Calculated properties

Within r2SCAN+D4, cubic GeTe (Fm-3m, cubic) is found to have a magnetic moment of 0.00 μB per atom. Within r2SCAN meta-GGA, EuPt2H6 (P4/mmm) is found to have a magnetic moment of 0.00 μB per atom. Ag3Na4F8 (Cmmm, orthorhombic) was studied in r2SCAN meta-GGA (remark: the magnetic order is undecided), where its magnetic moment equals 0.07 μB per atom. Within r2SCAN meta-GGA, NbMnCsSe4 (I-4, tetragonal) is found to have a magnetic moment of 0.00 μB per atom. Within r2SCAN meta-GGA, Al6NbTi (P4/mmm, tetragonal) is found to have a magnetic moment of 0.00 μB per atom. Within r2SCANh, CuPS3 (C222_1, orthorhombic) is found to have a magnetic moment of 0.00 μB per atom. Within r2SCAN meta-GGA, CaCu2O2 (I-42d) is found to have a magnetic moment of 0.00 μB per atom. He2CoFeF6 (P4/mmm, tetragonal) was studied in r2SCAN+U, where its magnetic moment equals 0.00 μB per atom.